Calculated properties

Within r²SCAN+rVV10, Cu2Sb-type AlGeMn (P4/nmm, #129) (at 20 GPa) is found to have a N(E) within ~0.2 eV of E_F of 0.267 states/eV per atom, a spin polarization around the Fermi energy of 28.30 % and a maximum local spin moment of 2.249 μ_B. When AlGeMn (Cu2Sb type, P4/nmm) at ambient pressure is measured, the ordered moment is 1.7 μB (for Mn, M(I) site).

Within DFT-PBEsol, Hf4NbMoC6 (C2/m) is found to have a bulk elastic modulus of 279 GPa.

AlInSc₂ (Pmmm, #47) was studied in MACE-MPA-0 (machine-learned potential), where its E_f equals -0.42 eV per atom.

Ca₄Ga₆O₁₃ (I4̄3m, #217) was studied in TM (remark: doubtful), where its harmonic average of the effective mass of holes over crystal directions equals 5.884 m_0.

Within DFT-r2SCAN, AlCu₂Ni (P4/mmm, #123) is found to have a lattice parameter along the a axis of 3.537 Å, a c-axis length of 3.720 Å, a crystal density of 7.592 g/cc and a ⟨d_NN⟩ of 2.501 Å.

Al₂LaSiSn (P3m1, #156) was studied in DFT-PBEsol, where its N(E) within ~0.2 eV of E_F equals 0.399 states/eV per atom, its Hill shear modulus equals 26.38 GPa, its VRH-averaged elastic modulus E equals 69.95 GPa, its elastic stiffness constant C11 equals 101.3 GPa, its elastic stiffness constant C12 equals 42.17 GPa and its elastic stiffness constant C13 equals 53.20 GPa.

AgNCO (Cmcm) (-2% biaxial strain in the (100) plane) was studied in DFT (LDA) (remark: doubtful: it relaxed to a cell whose proportions differ from the given one's by over 8%), where its total energy per atom referenced to zero strain equals 1.533 meV atom⁻¹ and its half-trace of the in-plane stress tensor (compression negative) equals -0.842 GPa.

antiperovskite CFe₃Zn was studied in DFT-r2SCAN, where its total magnetic moment per atom equals 1.40 Bohr magnetons per atom.

Within r²SCAN+SOC, CuGeTi (I4/mmm, #139) is found to have a N(E) within ~0.2 eV of E_F of 0.335 states/eV per atom.

Within optB88-vdW, Cl₄Cu₂Zn (I4̄2m, #121) is found to have an atomic volume of 21.8 Å3/atom.

Within MACE-MPA-0 (machine-learned potential), OSbYZn (R3̄m, #166) is found to have an atomic volume of 20.3 Å3/atom.

Within DFT-r2SCAN, Al₄InP₅ (R3m, #160) (+1% biaxial strain in the (0001) plane, other dimensions held) is found to have a total energy per atom referenced to zero strain of 2.761 meV atom⁻¹ and a half-trace of the in-plane stress tensor (compression negative) of 2.030 GPa.